Computed values

amorphous Al2O3 with 7.2 OH/nm², GaCl3 adsorbed on a full inhibitor layer of (dimethylamino)trimethylsilane (bound by SiMe3(NMe2) + H* → SiC3H9* + C2H7N; 2.7 per nm²), less one molecule per cell,, 1.11 nm² cell, gas at 10 Pa; transition-state theory on r2SCAN+rVV10 (remark: not checked against measurements; one patch of a glass that a learned potential made; the slab has a lower form; with estimated vibrations); log10 θ_mol,eq (fractional, non-reactive) at 250 °C: 0.0
silicon carbodiimide nitride in Aea2, interstitial As atom (As_{i}); r2SCAN with HSE06 band edges (remark: a lower state may be missing; a further charge may be stable; the carriers may be the host's own; a charge may not be stable); lowest thermodynamically stable charge state: -3 e
ligand detachment step on CoSi2(111) with Si termination (Co(CH3N(CH2)CH2CH2N(CH3)CH3)Cl2* → CoCl2* + CH3N(CH2)CH2CH2N(CH3)CH3*); harmonic transition-state theory on r2SCAN+rVV10//rev-vdW-DF2 (remark: the same calculation in rev-vdW-DF2 missed its lab check on barriers; the saddle has no imaginary mode on a rigid slab; the saddle is mainly another motion than the bond's breaking); lg(k_fwd/s⁻¹) at 200 °C: 13.0; lg(k_fwd/s⁻¹) at 300 °C: 13.1; lg(k_fwd/s⁻¹) at 400 °C: 13.1; log10 of the reverse rate constant in s⁻¹ at 300 °C, per site at unit coverages: 8.6
amorphous Si3N4 with 4.3×10¹⁴ cm⁻² NH2 and 4.3×10¹⁴ cm⁻² NH, reaction Ru(tmm)(CO)3 → Ru(tmm)(CO)2* + CO (Ru(tmm)(CO)3 = tricarbonyl(trimethylenemethane)ruthenium) at a full inhibitor layer of benzoic acid (bound by PhCOOH + NH2* → C7H5O2* + NH3; 4.3 per nm²), less one molecule per cell,, 1.16 nm² cell, gas at 10 Pa; transition-state theory on r2SCAN+rVV10 (remark: not checked against measurements; a higher saddle may lie on the way; from a constrained structure, not a true saddle; its edge-sharing tetrahedra may be unusually reactive; one patch of a glass that a learned potential made; the slab has a lower form; with estimated vibrations); log10(r_net / s⁻¹) per site at 150 °C, competing reactions neglected: -30.5; log10(r_net / s⁻¹) per site at 250 °C, competing reactions neglected: -24.7; log10(r_net / s⁻¹) per site at 350 °C, competing reactions neglected: -20.8
fragmentation of surface-bound Mo(C6H6)(NH3) into surface-bound Mo(NH3) and C6H6 on the (001) face of beta-Mo2N terminated by molybdenum and nitrogen; optB88-vdW//rev-vdW-DF2 (remark: this method puts whole depositions too far uphill; close to its periodic image, so may depend on the cell's size); ΔE_rxn (species adsorbed separately): -0.42 eV
HCl* + * → Cl* + H* on Al-terminated Al3Ta(110), with * a surface site; harmonic transition-state theory on optB88-vdW//rev-vdW-DF2 (remark: the same calculation in rev-vdW-DF2 missed its lab check on barriers; a lower minimum than the products' lies just after the saddle); log10 of the reverse rate constant in s⁻¹ at 300 °C, per site at unit coverages: 0.7
gas-phase electron-impact dissociative ionization POI + e⁻ → I⁺ + PO + 2e⁻; CCSD(T)//ωB97X-D3(BJ) (remark: not checked against measurements); thermochemical onset at 0 K: 12.50 eV
wurtzite Al0.75Sc0.25N with Zn on 8.33% of the cation sites and Zr on 8.33% of the cation sites, stress-free, one quasi-random Al28Sc12Zr4Zn4N48 cell; PBEsol (remark: the same calculation in r2SCAN+rVV10 missed its lab check); kt^2: 24.3 %
rutile SnO2 in P42/mnm, Si on Sn's site, in the growth that favours it most, with chemical potentials relative to the elements of -3.45 eV for Si and 0 eV for Sn; r2SCAN with HSE06 band edges (remark: not checked against measurements); defect formation energy ΔHD,q (q = +2, EF = EV): 1.39 eV; defect formation energy ΔHD,q (q = 0, EF = EV): 1.85 eV; formation energy with the Fermi level at midgap: 1.85 eV
reaction Rh(CH3NC(CH2)NCH3)(CO)2* → Rh(CO)2* + CH3NC(CH2)NCH3* on Si-terminated MnP-type RhSi(011) (axes b < a < c); r2SCAN+rVV10//rev-vdW-DF2 (remark: the same calculation in rev-vdW-DF2 missed its lab check); barrier height from the adsorbed reactant to the transition state: 0.34 eV
gaseous VH, name: vanadium monohydride; B2GP-PLYP-D3(BJ)//ωB97X-D3(BJ) (remark: not checked against measurements); vertical ionization potential: 6.91 eV; adiabatic ionization energy: 6.90 eV; vertical first electron affinity: 0.49 eV; electron affinity (adiabatic): 0.52 eV; VDE (anion): 0.55 eV
gas-phase dissociative electron attachment e⁻ + B(iPr)Cl2 → BCl2⁻ + iPr; B2GP-PLYP-D3(BJ)//ωB97X-D3(BJ) (remark: not checked against measurements); thermochemical onset at 0 K: 2.93 eV
AlF* + H* → Al* + HF* on the Rh(211) surface; harmonic transition-state theory on RPBE//rev-vdW-DF2; base-10 logarithm of the per-site forward rate constant in s⁻¹ at 200 °C and unit coverages: -7.2; base-10 logarithm of the per-site forward rate constant in s⁻¹ at 300 °C and unit coverages: -3.6; base-10 logarithm of the per-site forward rate constant in s⁻¹ at 400 °C and unit coverages: -1.0; log10 of the reverse rate constant in s⁻¹ at 300 °C, per site at unit coverages: 12.7
the gas-phase dissociation InH3(OMe2) → InH2(OMe2) + H; PBE0-D3(BJ)//ωB97X-D3(BJ) (remark: not checked against measurements); ΔE_diss(0 K): 3.00 eV
Co in P63/mmc, H migration by the interstitial mechanism, ferromagnetic, no tunneling, in the fastest direction, nearly isotropic; PBEsol + harmonic transition-state theory on rescaled RPBE geometries and vibrations (remark: the same calculation in RPBE missed its lab check on activation energies); log₁₀ D (D in m²/s) at 100 °C: -15.1; log₁₀ D (D in m²/s) at 400 °C: -11.1; log₁₀ D (D in m²/s) at 800 °C: -9.3; apparent activation energy of the diffusion coefficient at 400 °C: 0.66 eV; log₁₀[D₀/(m² s⁻¹)] at 400 °C: -6.1
otherwise hydrogen-covered silicon (001)-(2×1) surface, reaction NH3(g) → NH2* + H* (dissociative adsorption; NH2 goes to the Si atom and H to the Ge atom) at the two atoms of one dimer (bare Si and bare Ge), 2.36 nm² cell; r2SCAN+rVV10; length of the newly formed N-Si bond in the product: 1.72 Å; length of the newly formed H-Ge bond in the product: 1.54 Å